trigonal CaAg2Te2 (calcium silver telluride) (P-3m1); AFQMC on cohesion (against r2SCAN); change in cohesive energy on going from DFT to auxiliary-field QMC: -0.08 eV per atom
BeCdSi2P4 (I-4); AFQMC on cohesion (against r2SCAN); change in cohesive energy on going from DFT to auxiliary-field QMC: 0.08 eV per atom
BaICl (Pnma); AFQMC on cohesion (against r2SCAN+rVV10); change in cohesive energy on going from DFT to auxiliary-field QMC: -0.14 eV per atom
AgZnGaS3 (Cm); AFQMC on cohesion (against r2SCAN+rVV10); change in cohesive energy on going from DFT to auxiliary-field QMC: -0.10 eV per atom
Ruddlesden-Popper strontium orthotitanate; AFQMC on cohesion (against r2SCAN+rVV10); change in cohesive energy on going from DFT to auxiliary-field QMC: -0.31 eV per atom
ZnIn2SiN4 (I-42m); AFQMC on cohesion (against r2SCAN); change in cohesive energy on going from DFT to auxiliary-field QMC: 0.09 eV per atom
tetragonal MgBeSe2 (magnesium beryllium selenide) (I-42d); AFQMC on cohesion (against r2SCAN); change in cohesive energy on going from DFT to auxiliary-field QMC: 0.00 eV per atom
Al2GeSe (I-42d); AFQMC on cohesion (against r2SCAN); change in cohesive energy on going from DFT to auxiliary-field QMC: 0.07 eV per atom